First-principles data

GaP (gallium(III) phosphide), point defect Cu_{Ga}, charge 0, spin 1, about C3v symmetry, nucleus: P with 1 Cu at 2.27 Å and 3 Ga at 2.34 Å, 2.27 Å from the atom with the most spin by HSE06 hybrid DFT (remark: sensitive to the k-mesh; rough, as it's sensitive to the k-mesh; the isotropic part lacks core polarization) → ³¹P HFC Axx (principal value of smallest magnitude) -4.15 MHz, ³¹P principal hyperfine coupling constant (intermediate in magnitude) -4.15 MHz, ³¹P A-tensor principal component of greatest magnitude -18.9 MHz